Y3Sc4InN8 (space group Pmmm), neutral N vacancy (next to 4 Sc and 2 Y), 32-atom cell, from the pure elements by r2SCAN+rVV10 => ΔE_f 4.0 eV
fluorite-type In₂Pt, Va_Pt× defect, In-rich environment, 24 atoms per supercell by MACE-MPA-0 (machine-learned potential) => ΔE_f 0.5 eV
In₆NP₅ (space group P2), Va_P× defect (site 1 of 3), 24-site supercell, all Δμ = 0 relative to the elemental phases by r2SCAN (remark: doubtful: it includes the strain energy of another functional's geometry) => ΔE_f 2.7 eV
Ge3Si3N8 (space group Pm), neutral Si vacancy (site 2 of 3), 42-atom cell, from the pure elements by PBE (remark: doubtful) => ΔE_f 11.0 eV
rock-salt SnAs (space group Fm-3m), neutral Sn-on-As antisite, 32-atom cell, As-rich by PET-OMat-S (machine-learned potential) => ΔE_f 0.5 eV
Al4P3Sb (space group Cm), neutral Al vacancy (site 4 of 4), 32-atom cell, from the pure elements by PET-OMAD-S+D3(BJ) (machine-learned potential) => ΔE_f 4.2 eV
Se (space group P3₁21), Hᵢ× defect, 27-site supercell, all Δμ = 0 relative to the elemental phases by PBEsol (remark: doubtful) => ΔE_f 0.9 eV
ordered In₀.₅Ga₀.₅Te (space group R3̄m), Ga_Te× defect, 28-site supercell, all Δμ = 0 relative to the elemental phases by PET-MAD-S 1.6 (machine-learned potential) => ΔE_f 0.8 eV
SnWS2TeSe (space group P3m1), neutral Te-on-Sn antisite, 24-atom cell, from the pure elements by rVV10 => ΔE_f 0.7 eV
Nb₃Te₄ (space group P6₃/m), Va_Te× defect (6-fold site), Nb-rich environment, 28 atoms per supercell by MACE-MPA-0 (machine-learned potential) => ΔE_f 2.1 eV
Ni₆FeMn (space group Fm3̄m), Ni_Fe× defect, 32-site supercell, all Δμ = 0 relative to the elemental phases by SevenNet-l3i5 (machine-learned potential) => ΔE_f 0.2 eV
AuLiI₄ (space group P2₁/c), Li_Au× defect, 24-site supercell, all Δμ = 0 relative to the elemental phases by PBE+D4 (remark: doubtful: it includes the strain energy of another functional's geometry) => ΔE_f -1.4 eV
ordered Sn₀.₁Si₀.₄Ge₀.₅ (space group Cm), Va_Ge× defect (site 2 of 5), 30-site supercell, all Δμ = 0 relative to the elemental phases by PET-OMat-S (machine-learned potential) => ΔE_f 2.5 eV
ordered GaSe₀.₇₅S₀.₂₅ (space group P3m1), Ga_S× defect, in-plane strain: -2.4% biaxial, plane: (0001), cell size: 32 atoms, μ_i = μ_i(pure element) by LDA (remark: doubtful: it includes the strain energy of another functional's geometry) => ΔE_f 3.2 eV
MgZnO2 (space group P3m1), neutral Mg vacancy (site 3 of 3), 36-atom cell, from the pure elements by optB88-vdW (remark: doubtful: it includes the strain energy of another functional's geometry) => ΔE_f 9.0 eV
MnCdSe₂ (space group C2/m), Cd_Mn× defect, 32-site supercell, all Δμ = 0 relative to the elemental phases by PBEsol => ΔE_f -0.1 eV
pyrite-type NiAs₂ (space group Pa3̄), Va_As× defect, As-rich environment, 24 atoms per supercell by PBE => ΔE_f 1.9 eV
In4AlAs5 (space group Cm), neutral As vacancy (site 4 of 5), 30-atom cell, from the pure elements by PBE+D3 (remark: doubtful: it includes the strain energy of another functional's geometry) => ΔE_f 3.5 eV
ordered Cd₀.₅Zn₀.₅O (space group Pmm2), Va_Zn× defect, biaxial ε_∥ = +1%, (100) plane in the ordered lattice's basis, cell size 32 atoms, μ_i at pure-element values by r2SCAN (remark: doubtful: it includes the strain energy of another functional's geometry) => ΔE_f 5.9 eV
Al3As2Sb (space group I-4m2), neutral Al-on-Sb antisite, 30-atom cell, from the pure elements by LDA (remark: doubtful: it includes the strain energy of another functional's geometry) => ΔE_f 2.7 eV
β-Nb₂N, Va_N× defect (site 2 of 2), N-rich environment, 27 atoms per supercell by PBE => ΔE_f 3.8 eV
AlInPAs (space group Cc), Va_As× defect, 32-site supercell, all Δμ = 0 relative to the elemental phases by PBEsol => ΔE_f 3.1 eV
Mo₂W₂S₇Te (space group Cm), Moᵢ× defect, 24-site supercell, all Δμ = 0 relative to the elemental phases by r2SCAN+SOC (remark: doubtful: it includes the strain energy of another functional's geometry) => ΔE_f 2.3 eV
RbAu3O2 (space group P-3m1), neutral Au vacancy, 36-atom cell, from the pure elements by optB88-vdW (remark: doubtful: it includes the strain energy of another functional's geometry) => ΔE_f 0.4 eV
ordered In₀.₅Al₀.₅N (space group Pmn2₁), Hᵢ× defect, 32-site supercell, all Δμ = 0 relative to the elemental phases by PET-OMat-S (machine-learned potential) => ΔE_f 1.0 eV
PtRuGeSi (space group P2₁), Va_Si× defect, 32-site supercell, all Δμ = 0 relative to the elemental phases by PET-MAD-S 1.6 (machine-learned potential) => ΔE_f 1.2 eV
Sn₂AgPd₂ (space group P3m1), Va_Pd× defect (next to 3 Ag, 3 Pd and 5 Sn), 30-site supercell, all Δμ = 0 relative to the elemental phases by SevenNet-l3i5 (machine-learned potential) => ΔE_f 0.8 eV
SnTiZr₂N₄Cl₄ (space group Fmm2), Ti_Zr× defect, 36-site supercell, all Δμ = 0 relative to the elemental phases by MACE-MPA-0+D3(BJ) (machine-learned potential) => ΔE_f 0.6 eV
NbTi₄N₅ (space group C2/m), Bᵢ× defect, 30-site supercell, all Δμ = 0 relative to the elemental phases by PBEsol => ΔE_f 4.3 eV
MoN (space group P6₃/mmc), Oᵢ× defect, N-rich environment, 32 atoms per supercell by PBE (remark: doubtful: it includes the strain energy of another functional's geometry) => ΔE_f 4.2 eV
Ba2BiSbO4Cl2 (space group Amm2), neutral Cl vacancy (21-fold site), 30-atom cell, from the pure elements by SevenNet-0 (machine-learned potential) => ΔE_f 3.1 eV
ordered Hg₀.₂₅Zn₀.₇₅Te (space group P3m1), Hg_Zn× defect (site 1 of 3), 32-site supercell, all Δμ = 0 relative to the elemental phases by PBE+D3 => ΔE_f 0.3 eV